compound; system; method; remark; average length of the bonds undergoing the stretching vibration [Å]; Cartesian interatomic force constant along the bond [eV/Å²]
OH-terminated α-cristobalite SiO2(101) with 4.9 single Si-OH groups per nm²; band of the O-H stretch of OH bonded to Hf (one mode per cell) at the reacting site after the step O-HfCl3* + H2O → O-HfCl2(OH)* + HCl (earlier: HfCl4 binds at O-H and loses Cl as HCl), simulation cell of 1.6 nm²; r²SCAN+rVV10; the product may have lower forms; 0.963; 49.5
H/Si(001)-(2×1) (fully covered apart from the reacting sites); band of the antisymmetric Si-H stretch of SiH3 bonded to Si (2 modes per cell) at the reacting site after the step Si2H6(g) → Si2H5* + H* (at the two atoms of one dimer (bare Si and bare Si)), simulation cell of 2.4 nm²; r²SCAN+rVV10; the product may have lower forms; 1.485; 16.6